Calculated properties

Calculations on the gas-phase addition reaction of MoO$_{2}$Cl$_{2}$ with NH$_{3}$ giving MoO(NH$_{2}$)(OH)Cl$_{2}$ with ωB97X-D3(BJ) yield a Hirshfeld charge on the Mo in the product of 0.89 e.
Calculations on the formation of Si(NHSiH$_{3}$)$_{3}$(OP(O)(OH)$_{2}$) and NH$_{3}$ from Si(NH$_{2}$)(NHSiH$_{3}$)$_{3}$ and H$_{3}$PO$_{4}$ in water (1 mol dm⁻³ in pure water, undissociated forms, no explicit solvent) with PBE0-D3(BJ)/SMD//B3LYP-D4 (remark: checked against only a few measurements) yield a Gibbs energy of reaction at 25 °C of -39.7 kJ/mol.
With RPBE//rev-vdW-DF2, we obtain for WF6 (Pnma) (remark: not checked against measurements; has imaginary modes) an energy of formation of -2.64 eV per atom. Experimentally, WF6 (phase not stated) has a formation enthalpy of -418.2 kcal/mol, or -2.591 eV/atom (solid, referred to 298 K, above its melting point).
With r2SCAN+rVV10, we obtain for tricarbonyl(trimethylenemethane)ruthenium adsorbed on a full inhibitor layer of methanesulfonic acid (bound by MeSO3H → CH3SO3* + ½ H2; 5.7 per nm²), less one molecule per cell, on clean Ru(0001) (A = 1.57 nm² per cell) a shortest distance from the molecule's H to an inhibitor's H of 2.07 Å, a height of the precursor's Ru above the undisturbed layer's top heavy atom of 2.7 Å and a net Bader charge of the adsorbed molecule of 0.00 e.
Calculations on an isolated pair of neutral Ni and W atoms (lowest electronic state found, classical scattering by the repulsive part of the potential, by centre-of-mass energy) with scalar-relativistic MP2 (remark: not checked against measurements; less sure, as one determinant describes the pair poorly; far from CCSD(T), as second order isn't enough) yield a momentum-transfer cross section (at 100 eV) of 3.94 Å² and a momentum-transfer cross section (at 300 eV) of 2.64 Å².
With r2SCAN+rVV10, we obtain for the Br$_{Se}$ defect in monoclinic arsenic(III) selenide (C2/m) (4i site, CN = 3 (As), mean d = 2.62 Å) a distance from the Br atom to its nearest neighbour, As (charge +1) of 2.74 Å, a displacement of the Br atom from the lattice site (charge +1) of 0.08 Å, a distance from the Br atom to its nearest neighbour, As (charge -1) of 2.59 Å and a displacement of the Br atom from the lattice site (charge -1) of 0.40 Å.
Calculations on D019 Mg$_{3}$Sn (r²SCAN geometry) with r2SCAN with spin–orbit coupling yield a mean Fermi velocity of 8.89 ×10⁵ m/s.
With LDA, we obtain for Nb,N-codoped polar orthorhombic Hf$_{0.5}$Zr$_{0.5}$O$_{2}$ (Pca2₁) with Nb on 6.25% of cation sites and N on 3.12% of anion sites (fully relaxed, one Hf$_{15}$Zr$_{15}$Nb$_{2}$O$_{62}$N$_{2}$ SQS, uniform switching through the tetragonal P4_2/nmc structure) (remark: the same calculation in r2SCAN+rVV10 missed its lab check; real films switch at far lower fields) an intrinsic coercive field from the path's steepest slope (forward) of 12.8 MV/cm and an intrinsic coercive field from the path's steepest slope (backward) of 14.1 MV/cm.
Calculations on an O vacancy in amorphous In-Ga-Zn oxide (In:Ga:Zn = 5:1:3) (168-atom sample no. 3) with HISS + transition-state theory with r2SCAN prefactors (remark: a learned potential made the glass; not checked against measurements) yield an activation energy of the defect's diffusivity (charge +2, 100 to 400 °C) of 1.70 eV and a log10 of the diffusivity's Arrhenius prefactor in cm²/s (charge +2, 100 to 400 °C) of -0.1.
Calculations on Al on In's site in wurtzite InN (P63mc) (neutral, 1e20 defects/cm³) with r2SCAN + T-matrix and Boltzmann transport (remark: this method missed its lab check) yield a mean phonon-defect scattering rate (0.5 THz) of 0.020 ns⁻¹, a mean phonon-defect scattering rate (1 THz) of 0.31 ns⁻¹, a mean phonon-defect scattering rate (1.5 THz) of 1.5 ns⁻¹, a mean phonon-defect scattering rate (2 THz) of 4.7 ns⁻¹, a mean phonon-defect scattering rate (3 THz) of 34 ns⁻¹ and a mean phonon-defect scattering rate (4 THz) of 58 ns⁻¹.
Calculations on a C atom (in a molecule with no bond to the surface; bonded to 2 O and C) of intact adsorbed acetic acid on α-cristobalite SiO2(101) with 4.9 single silanols per nm² (coverage 0.61 per nm²) with PBEsol ΔSCF on r2SCAN+rVV10 geometries (remark: not checked against measurements; less sure, as electrons probably drifted into a level that the hole pulls down) yield a core-level C 1s binding-energy shift (relative to C bonded to 2 O and C in gaseous AcOH) of 0.01 eV.
With LDA, we obtain for TiO$_{2}$ in the α-PbO$_{2}$ structure with 3 Ti replaced by Zr in a cell of 8 formula units (one SQS supercell, lattice and ions fully relaxed) (remark: the same calculation in r2SCAN+rVV10 missed its lab check; these methods wrongly put other TiO2 phases below rutile; the α-PbO2-type cell's phonons weren't tested) an energy relative to the rutile phase of -57.3 meV per formula unit.
With transition-state theory on rev-vdW-DF2//r2SCAN+rVV10, we obtain for the reaction SiH4(g) → SiH3* + H* (dissociative adsorption) at the two atoms of one dimer (bare Si and bare Si) on clean Si(001)-2×1 with a single C atom at the nearest non-bonded equivalent surface site (A = 2.36 nm² per surface cell) (remark: r2SCAN+rVV10 missed its lab check on barriers) a log10 of the rate constant of crossing the barrier in s⁻¹ (from the adsorbed state, 800 °C) of 10.8.
Calculations on the gas-phase dissociative electron attachment e⁻ + Zr(vinyl)(OMe)3 → Zr(OMe)3⁻ + C2H3 with B2GP-PLYP-D3(BJ)//ωB97X-D3(BJ) (remark: not checked against measurements) yield a thermochemical threshold energy at 0 K of 3.17 eV.
Calculations on an adlayer of CH3C on Al/Rh-terminated RhAl(110) (1.01 nm² cell) with rev-vdW-DF2 (remark: not checked against measurements) yield a mean formation energy per adsorbate (1.0 per nm², against CH4(g) and H2(g)) of 2.18 eV, a mean formation energy per adsorbate (2.0 per nm², against CH4(g) and H2(g)) of 2.21 eV, a mean formation energy per adsorbate (4.0 per nm², against CH4(g) and H2(g)) of 2.38 eV, a mean formation energy per adsorbate (4.9 per nm², against CH4(g) and H2(g)) of 2.40 eV, a mean formation energy per adsorbate (5.9 per nm², against CH4(g) and H2(g)) of 2.46 eV and a mean formation energy per adsorbate (6.9 per nm², against CH4(g) and H2(g)) of 2.52 eV.
Calculations on Al single atom on pristine 1H-phase MoTe$_{2}$ monolayer, free-standing (at the relaxed adatom position) with r2SCAN+rVV10 yield a Bader charge of Al of 0.77 e, a Hirshfeld moment of Al of 0.00 μB, a net spin moment of 1 μB and a shortest Al-Te distance of 2.84 Å.
Calculations on an O atom (bonded to 1 In, 1 Ga and 2 Zn; 3.86 Å from the defect) at interstitial H (charge -1; as a hydroxyl; nearest metals Zn at 2.4 Å, Zn at 2.5 Å, Zn at 2.6 Å, In at 3.3 Å and Ga at 3.4 Å) in a-InGaZnO$_{4}$ at a low density of 5.53 g/cm³ with LAK on r2SCAN geometries (remark: such values missed their lab check; a learned potential made the glass; it may ionize in a larger cell; metals trap two of the electrons, and in HSE06 such forms are almost never as stable as charge +1; includes a lasting rearrangement of the glass) yield a quadrupole coupling C_Q of ¹⁷O of -0.88 MHz.
With RPBE-D3(0) on r2SCAN+rVV10 geometries, we obtain for one H2 molecule on free-standing monolayer 1H-WSe2 with one Se vacancy in the upper face (remark: r2SCAN+rVV10 missed its lab check on the few such cases measured; the molecule can also react with the sheet) an adsorption energy (in its physisorption well on the upper side, negative if bound) of -0.119 eV.
With r2SCAN+rVV10 with PBEsol's Born charges and ε∞, we obtain for an anatase cell of 8 TiO$_{2}$ units with 2 In and 1 W occupying Ti positions (most stable ordering identified (P1), optimized at zero stress, undistorted anatase axes labeled so that a ≤ b, single-domain state at 0 K and fixed strain) (remark: this method missed its lab check; the cell is polar, so this may be a frozen ferroelectric's response) a lowest principal static permittivity of 18.5, a middle principal static permittivity of 43.8 and a highest principal static permittivity of 88.2.
Calculations on adsorbed cyclic CH$_{2}$CH$_{2}$CH$_{2}$CHCH on the Al$_{3}$Sc(111) surface exposing both Al and Sc with detailed balance with unit sticking on optB88-vdW//rev-vdW-DF2 (remark: the same calculation in rev-vdW-DF2 missed its lab check on binding energies) yield a log10 of the desorption rate constant in s⁻¹ (200 °C) of 9.0, a log10 of the desorption rate constant in s⁻¹ (300 °C) of 10.5 and a log10 of the desorption rate constant in s⁻¹ (400 °C) of 11.5.
With r2SCAN + defect scattering theory, we obtain for Cl on Li's site in LiAl (Fd-3m) (remark: not checked against measurements; may not be converged with the cell's size) a residual resistivity in the dilute limit of 14.1 μΩ cm per at.%.
With r2SCAN, we obtain for a vacancy of Ru in B2 RuAl (Pm-3m) (remark: not checked against measurements) a relaxation volume of -1.5 Å³, a slope of the formation energy with tensile biaxial strain in the (001) plane of 22 meV/% and a slope of the formation energy with tensile strain under uniaxial stress along [100] of 7 meV/%.
Calculations on the aqueous oxidation of the Si-Si bond of Si(OH)F-Si on an edge of a ten-atom cage cut from silicon and capped with H, as on a (100) face (a cluster model of silicon) by HO2⁻ (3 further explicit waters, etchant at 1 mol/L, multistep oxidation) with ωB97M-V/SMD//B3LYP-D4 (remark: this method missed its lab check) yield an electronic energy of the reactant complex relative to the separated reactants of -86.7 kJ/mol, an electronic energy of the intermediate relative to the separated reactants (adduct) of -103.8 kJ/mol, an electronic energy of the second transition state relative to the separated reactants (Si-O forms, Si-Si breaks, O-O breaks and H transfer) of -74.8 kJ/mol and an electronic energy of the product complex relative to the separated reactants of -605.1 kJ/mol.
With ωB97X-D3(BJ), we obtain for gaseous Ru(NMe2)3⁺ (singlet, cation of: tris(dimethylamido)ruthenium) a zero-point energy of 6.779 eV.
Calculations on gaseous ZnMe(NEt2) (name: (diethylamido)(methyl)zinc) with ωB97X-D3(BJ) yield a Zn-C distance (center to ligand) of 1.932 Å, a Zn-N distance of 1.825 Å and a C-Zn-N angle of 180 degrees.
With transition-state theory on rev-vdW-DF2//r2SCAN+rVV10, we obtain for the reaction HfCl4 → HfCl3* + Cl* at a full inhibitor layer of acetylacetone (enol) (bound by Hacac → C5H7O2* + ½ H2; 2.4 per nm²) on clean Pt(111) (10 Pa gas pressure, 1.67 nm² cell) (remark: not checked against measurements; the product can fall back, so it assumes a further step that takes 1 s; with estimated vibrations) a log10 of the net rate per site in s⁻¹, ignoring competing reactions (150 °C) of -10.0, a log10 of the net rate per site in s⁻¹, ignoring competing reactions (250 °C) of -10.5 and a log10 of the net rate per site in s⁻¹, ignoring competing reactions (350 °C) of -10.7.
Calculations on the Al$_{i}$ defect in w-aluminium nitride (net charge -1 e) with r2SCAN yield a Bader charge of Al (one atom 2.8 Å from the defect's centre) of 2.38 e, a Bader charge of N (mean over 2 atoms 2.9 Å from the defect's centre) of -2.40 e, a Bader charge of N (mean over 2 atoms 3.2 Å from the defect's centre) of -2.40 e, a Bader charge of Al (mean over 2 atoms 3.3 Å from the defect's centre) of 2.40 e, a Bader charge of N (one atom 3.4 Å from the defect's centre) of -2.43 e and a Bader charge of N (one atom 3.5 Å from the defect's centre) of -2.41 e.
With PBE0-D3(BJ)/SMD//B3LYP-D4, we obtain for HF-mediated Si–O bond scission in the SiO$_{2}$ model cluster Si(OH)$_{3}$-OSiH$_{3}$ in water (with 4 extra explicit water molecules and 1 M etchant, via an associative route) (remark: this method missed its lab check) a Gibbs energy of the reactant complex relative to the separated reactants (25 °C) of 17.0 kJ/mol, a Gibbs energy of the first transition state relative to the separated reactants (Si-F forms, 25 °C) of 56.9 kJ/mol, a Gibbs energy of the first intermediate relative to the separated reactants (adduct, 25 °C) of 41.0 kJ/mol, a Gibbs energy of the second intermediate relative to the separated reactants (adduct, 25 °C) of 43.5 kJ/mol and a Gibbs energy of the product complex relative to the separated reactants (25 °C) of 10.8 kJ/mol.
With harmonic transition-state theory on rev-vdW-DF2, we obtain for the reaction Ir(EtCp)* + H* → Ir* + EtCpH* on Ir(111) (EtCpH: 1-ethylcyclopentadiene) (remark: this method missed its lab check on barriers; the path may rise further; only an estimate, as no saddle converged) a log10 of the forward rate constant in s⁻¹ (200 °C, per site at unit coverages) of -9.4, a log10 of the forward rate constant in s⁻¹ (300 °C, per site at unit coverages) of -6.0, a log10 of the forward rate constant in s⁻¹ (400 °C, per site at unit coverages) of -3.6 and a log10 of the backward rate constant in s⁻¹ (300 °C, per site at unit coverages) of 5.8.
Calculations on an O atom (bonded to 1 Ga and 3 Zn; to 1 In, 1 Ga and 2 Zn without the defect; 3.33 Å from the defect) at interstitial H (charge +1; as a hydroxyl; nearest metals Ga at 2.3 Å, Zn at 2.5 Å, In at 2.6 Å, In at 2.9 Å and Ga at 2.9 Å) in amorphous InGaZnO_x (In/Ga/Zn molar ratio 1/3/6) with r2SCAN (remark: such values missed their lab check; a learned potential made the glass) yield a quadrupole coupling C_Q of ¹⁷O of -2.70 MHz and a field-gradient asymmetry η of 0.45.
Calculations on the Ti$_{i}$ defect in beta-moly disilicide (P6$_{2}$22) with r2SCAN with HSE06 band edges (remark: an unsure finite-size correction; a lower state may be missing; less sure for a partly filled d or f shell; a charge may not be stable; this method missed its lab check) yield a transition level above valence band (+2/0) of 0.21 eV and a transition level below conduction band (+2/0) of 0.33 eV.
Calculations on the initial uptake of BCl3 with no inhibitor on bare Si(100), with buckled dimers (p(2×2)) versus amorphous Si3N4 with 4.3 NH2 and 4.3 NH per nm² (precursor at 10 Pa) with transition-state theory on rev-vdW-DF2//r2SCAN+rVV10 (no better than guessing on published processes) (remark: this method missed its lab check on sticking probabilities; first steps on ideal surfaces, not a film's selectivity; one patch of a glass that a learned potential made; the slab has a lower form; this approach missed its lab check on selectivity; uptake on bare Si may be too high) yield a log10 of the uptake rate on bare Si over that on Si3N4 (400 °C) of -0.8.